{"compound": "zinc fluoride ZnF2", "space_group": "Fm-3m", "method": "DFT (PBE)", "minimum optical phonon frequency ω_min at the Γ point (imaginary modes negative) [1/cm]": 171.0, "average ε_∞": 2.801, "n_∞ (orientational average)": 1.674, "signed birefringence (n_ε − n_ω)": 0.000, "measured": "ZnF2 (rutile, P42/mnm): refractive index 1.497 (single crystal)"}
{"compound": "cadmium zinc telluride CdZnTe2", "space_group": "R3m", "system": "under biaxial strain of +1% in the (0001) plane", "method": "bond-order (force field)", "minimum optical phonon frequency ω_min at the Γ point (imaginary modes negative) [1/cm]": 62.46}